Crystal & Symmetry & Case & expt. & Method & Remark & Surface energy [J/m²] \\
\hline
face-centered cubic Cu & - & (110) slab, 9.0 Å thick layer & Cu (Fm-3m): mean surface energy 1.65 J/m² (solid-vapour) & DFT (PBE) & - & 1.53 \\
TiAg & P4/nmm & (100) surface, 7.1 Å film & - & SevenNet-0 (machine-learned potential) & - & 1.43 \\
Ni & Fm-3m & (111) surface, 22.3 Å film & Ni (Fm-3m): mean surface energy 1.9 J/m² (at high temperature, weighted wire creep) & MACE-MPA-0 (machine-learned potential) & - & 2.61 \\
PtPdSi & P-62m & (10-10) slab, 16.8 Å thick layer & - & PET-OMat-S (machine-learned potential) & - & 1.50 \\
monoclinic InGaO3 & C2/m & (100) surface, 19.1 Å film & - & DFT (PBEsol) & - & 0.51 \\
γ-Fe & - & (001) slab, 3.5 Å thick layer & Fe (γ, Fm-3m): mean surface energy 2.1 J/m² (polycrystal) & MEAM (force field) & not the ground state & 2.29 \\
CoPd & Fd-3m & (001) surface, 7.5 Å film & - & PW91 & doubtful: it includes the strain energy of another functional's geometry & 1.81 \\
LiLaVO4 & P4/nmm & (100) surface, 5.7 Å film & - & r2SCAN meta-GGA & doubtful: it includes the strain energy of another functional's geometry & 1.04 \\
Cd2ZnS2Se & Cm & (010) slab, 4.0 Å thick layer & - & DFT-LDA & - & 0.44 \\
GeTiO4 & Cmmm & (100) slab, 6.4 Å thick layer & - & DFT-LDA & doubtful: it includes the strain energy of another functional's geometry & 0.69 \\
BN & F-43m & (110) surface, 5.1 Å film & - & DFT (PBEsol) & doubtful: it includes the strain energy of another functional's geometry & 3.03 \\
ordered CoGe0.5Si0.5 & P2_1 & (100) slab, 9.1 Å thick layer & - & DFT (PBEsol) & doubtful: it includes the strain energy of another functional's geometry & 1.79 \\
SrCdAlSi2 & P3m1 & (11-20) slab, 6.5 Å thick layer & - & PET-OMat-S (machine-learned potential) & - & 0.58 \\
CoAgAl2 & P4/mmm & (110) slab, 4.0 Å thick layer & - & DFT-LDA & doubtful: it includes the strain energy of another functional's geometry & 1.79 \\
AuGa & Pnma & (001) slab, 6.3 Å thick layer & - & DFT (PBE) & doubtful: it includes the strain energy of another functional's geometry & 0.77 \\
AlBN2 & R3m & (11-20) surface, 8.5 Å film & - & PBEsol+D3(BJ) & doubtful: it includes the strain energy of another functional's geometry & 1.79 \\
MnP-type NiSi & Pnma & (100) surface, 13.0 Å film & - & DFT-LDA & doubtful: it includes the strain energy of another functional's geometry & 2.60 \\
ceria (CeO2) & - & (111) slab, 6.2 Å thick layer & CeO2 (Fm-3m): mean surface energy 1.16 J/m² (surface enthalpy, anhydrous surface, averaged over facets, calorimetry on nanoparticles) & DFT (PBE) & - & 0.69 \\
CoPdSi2 & P2_1/m & (010) slab, 4.9 Å thick layer & - & PET-OMat-S (machine-learned potential) & - & 1.65 \\
InAl2BP4 & P3m1 & (11-20) surface, 5.6 Å film & - & PBEsol+D3 & doubtful: it includes the strain energy of another functional's geometry & 0.79 \\
ordered W0.5Mo0.5Ge0.5Si1.5 & Amm2 & (010) slab, 6.9 Å thick layer & - & PET-MAD-S 1.6 (machine-learned potential) & - & 2.00 \\
TaWN2 & Imm2 & (100) slab, 4.4 Å thick layer & - & DFT (PBE) & - & 2.57 \\
ZrMoN2 & P-6m2 & (11-20) slab, 7.3 Å thick layer & - & DFT (PBEsol) & - & 2.34 \\
hcp Cd & - & (0001) slab, 15.9 Å thick layer & Cd (phase not stated): mean surface energy 0.67 J/m² (573 K) & PW91 & doubtful: it includes the strain energy of another functional's geometry & 0.14 \\
rutile TiO2 & P42/mnm & (001) surface, 4.4 Å film & TiO2 (rutile, P42/mnm): mean surface energy 2.2 J/m² (surface enthalpy) & DFT (PBEsol) & doubtful: it includes the strain energy of another functional's geometry & 2.10 \\
RuGe & Pm-3m & (110) slab, 8.5 Å thick layer & - & r2SCAN meta-GGA & - & 1.39 \\
TlGaSe2 & I4/mcm & (100) slab, 15.6 Å thick layer & - & DFT (PBE) & doubtful: it includes the strain energy of another functional's geometry & 0.09 \\
MgScPtSi & P6_3mc & (10-10) slab, 11.2 Å thick layer & - & PW91 & doubtful: it includes the strain energy of another functional's geometry & 1.31 \\
α-Bi2O3 & P21/c & (010) surface, 16.2 Å film & - & rSCAN & doubtful: it includes the strain energy of another functional's geometry & 0.34 \\
RuCuAl4 & P4/nmm & (100) slab, 8.3 Å thick layer & - & WC & doubtful: it includes the strain energy of another functional's geometry & 1.44 \\
NiZnGa4 & C2/m & (100) slab, 6.7 Å thick layer & - & DFT-LDA & doubtful: it includes the strain energy of another functional's geometry & 1.03 \\
moganite (SiO2) & C2/c & (001) slab, 3.4 Å thick layer & SiO2 (amorphous): mean surface energy 0.259 J/m² (296 K, heat of solution) & r2SCAN meta-GGA & - & 0.99 \\